Formula, Symmetry, System, Theory, Remark, Result
HfSbS4, -, "P substituting for S (next to 2 Hf and 1 Sb) in a sheet, 1 in 24", r2SCAN, -, density of electronic states g(E) within roughly 0.4 eV on either side of the Fermi level 0.235 states/eV per atom
B₂Ba₂CoO₆, "C2/m, monoclinic", "(100) face, 8.3 Å thick film", r²SCAN+rVV10, not the ground state, valence band maximum below the vacuum level 3.30 eV
AsRuSe, "P2₁/c, monoclinic", "Br replacing Se, sublattice concentration 1/12", PBEsol, doubtful, calculated widest DOS gap near the Fermi level EF 0.264 eV
BaAgF5, P-1, -, PBEsol, -, cell volume per atom 15.9 Å³ per atom
fluorite-type nickel disilicide, -, "Ru replacing Si, sublattice concentration 1/16", r2SCAN, -, energy of substitution 0.56 eV
In4AsSb3, I-42m, "neutral In vacancy, 32-atom cell", HSE06, -, calculated energy separation between the highest filled and lowest empty states 0.000 eV
Cu₄PdPt₄, "I4/mmm, tetragonal", -, HSE06, -, calculated Eg 0.00 eV
TiHf5NbC7, Cm, -, r²SCAN+D3(BJ), -, density of electronic states g(E) within roughly 0.4 eV on either side of the Fermi level 0.183 states/eV per atom
Ge₂Mg₃, "P4₃2₁2, tetragonal", "(100) face, 5.3 Å thick film", TM, -, calculated Eg 0.00 eV
AlCuIrTi, "F4̄3m, cubic", -, r²SCAN+D3(BJ)-ATM, -, cell volume per atom 13.8 Å³ per atom
Co₂Hf₃Sc₂, "P1̄, triclinic", -, r²SCAN+rVV10, -, density of electronic states g(E) within roughly 0.4 eV on either side of the Fermi level 1.042 states/eV per atom
stannite CZTS, -, -, HSE06, -, calculated widest DOS gap near the Fermi level EF 1.212 eV; calculated energy separation between the highest filled and lowest empty states 1.212 eV
SeTa₂, "P4/nmm, tetragonal", "two-dimensional structure, thickness of 2 layers", LDA, -, workfunction 3.94 eV
BeGeK₂Te₄, "I4̄, tetragonal", "neutral Ge vacancy, 32-atom simulation cell, with respect to the elemental phases", PBEsol, -, defect formation enthalpy ΔHf 1.55 eV
Al₂BaPt₂, "P4/nmm, tetragonal", "neutral Ba vacancy, 30-atom simulation cell, with respect to the elemental phases", r2SCAN, -, defect formation enthalpy ΔHf 3.03 eV
Cd3ZnSe2Te2, Pmm2, "Ga substituting for Cd (site 1 of 3), 1 in 12", r2SCAN, -, lattice parameter a 4.390 Å; lattice constant b 4.402 Å; lattice parameter c 12.51 Å; average distance from the impurity site to the 4 nearest atoms 2.656 Å; relative variation of the volume per atom -0.174 %
CsScS2, P63/mmc, "(11-20) surface, 3.8 Å film", HSE06, -, calculated min. direct gap 3.834 eV
Ge₃NiPt₅, "Cm, monoclinic", "neutral Ge antisite on the Pt site (site 3 of 3), 27-atom simulation cell, with respect to the elemental phases", HSE06, doubtful: it includes the strain energy of another functional's geometry, defect formation enthalpy ΔHf 2.61 eV
ErIr2Si2, I4/mmm, "(100) surface, 4.0 Å film", HSE06, -, total magnetic moment per atom 0.65 μ_B/atom
FePt2, I4/mmm, "(001) surface, 5.7 Å film", HSE12s, -, density of electronic states g(E) within roughly 0.2 eV on either side of the Fermi level 0.373 states/eV per atom; spin polarization around the Fermi energy -21.81 %; largest single-site spin moment (m_max) 3.691 μB
ClCu₆O₈Y, "Fm3̄m, cubic", "Zn replacing Cu, sublattice concentration 1/12", PBEsol, -, density of electronic states g(E) within roughly 0.4 eV on either side of the Fermi level 0.424 states/eV per atom
BeCr₂Ru₄Sn, "P4/mmm, tetragonal", -, LDA, doubtful, cell volume per atom 12.8 Å³ per atom
Co₇Rh₂Ru₃, "P3m1, trigonal", -, r2SCAN, doubtful, formation enthalpy 0.10 eV/atom
Au4Sn3, I-43d, "Bi substituting for Sn, 1 in 12", HSE12, -, density of electronic states g(E) within roughly 0.4 eV on either side of the Fermi level 0.300 states/eV per atom
ScRu2P2, I4/mmm, "(100) surface, 4.0 Å film", PET-OMat-S (machine-learned potential), -, surface energy 1.83 J m-2
Ag5Sn, R32, -, PET-MAD-S 1.6 (machine-learned potential), -, B0 85 GPa
TiS, P-6m2, "W substituting for Ti, 1 in 18", GFN1-xTB (tight binding), doubtful: it relaxed to a cell whose proportions differ from the given one's by over 8%, density of electronic states g(E) within roughly 0.4 eV on either side of the Fermi level 2.595 states/eV per atom
Sn2Ge5Si, Pmm2, "neutral Ge vacancy (site 3 of 5), 32-atom cell, from the pure elements", optPBE-vdW, doubtful: it includes the strain energy of another functional's geometry, defect formation enthalpy ΔHf 1.51 eV
calcite-type titanium borate, -, "Zr replacing Ti, sublattice concentration 1/8", r2SCAN, "doubtful: the cells may differ in a second way, such as a distortion that only some of them made, so their differences needn't come from the stated change", density of electronic states g(E) within roughly 0.4 eV on either side of the Fermi level 0.279 states/eV per atom
Mo₂S₅Se₃Ti₂, "P3m1, trigonal", "neutral Se vacancy (site 1 of 3), 36-atom simulation cell, with respect to the elemental phases", r²SCAN+D3(BJ), -, defect formation enthalpy ΔHf 3.22 eV
Cu₃Ni₂Pt, "R3̄m, rhombohedral", "(0001) face, 12.5 Å thick film", r²SCAN+rVV10, doubtful, spin polarization around the Fermi energy -56.95 %
Hg3Zn2Se5, Cm, "neutral Zn vacancy (site 1 of 2), 30-atom cell, from the pure elements", HSE06, doubtful: it includes the strain energy of another functional's geometry, defect formation enthalpy ΔHf 3.92 eV